DFT results

We ran r2SCAN on LiY4Ru3 (space group P4/mmm) and found that its real part of the dielectric constant at a wavelength of 633 nm is -1.2 and its imaginary permittivity ε″ at 633 nm is 18.
When half-Heusler ZrPtSn is calculated with r²SCAN shifted to the HSE06 gap, the direct contribution to the absorption coefficient at 589 nm is 0.00 per μm and the ideal solar cell efficiency for a 0.5 μm thick absorber with direct absorption only is 10.1 %.
When Co<sub>3</sub>Pt<sub>5</sub> (space group P4/mmm) is calculated with r2SCAN, the saturation magnetisation μ_0M_s is 0.84 T and the spin polarization P at the Fermi energy is -51 %.
We ran r²SCAN+rVV10 on BaSrZnAl (space group R3m) and found that its K is 17.0 GPa.
We ran r2SCAN on K2Pd3US6 (space group Fmmm) and found that its Pd–S nearest-neighbor distance is 2.35 angstrom, its U–S nearest-neighbor distance is 2.72 angstrom and its K–S nearest-neighbor distance is 3.21 angstrom.
When Rb<sub>2</sub>Pu(BO<sub>3</sub>)<sub>2</sub> (space group R-3m) is calculated with r2SCAN, the B–O nearest-neighbor distance is 1.38 angstrom, the Pu–O nearest-neighbor distance is 2.24 angstrom and the Rb–O nearest-neighbor distance is 2.95 angstrom.
When Sr<sub>2</sub>Pt<sub>4</sub>SnBi<sub>3</sub> (space group P-4m2) is calculated with r²SCAN+rVV10, the ε″ (interband, 0.5 eV) is 66, the ε″ (interband, 0.75 eV) is 43, the ε″ (interband, 1 eV) is 22, the ε″ (interband, 1.25 eV) is 18, the ε″ (interband, 1.5 eV) is 17 and the ε″ (interband, 2 eV) is 16.
We ran r2SCAN on Na<sub>2</sub>MgPuS<sub>4</sub> (space group P2/m) and found that its m<sub>h</sub> at 10° to [100] is 1.7 mₑ, its hole effective mass at 10 degrees from the direction perpendicular to the ab plane is 7.4 mₑ and its b-axis hole effective mass is 17 mₑ.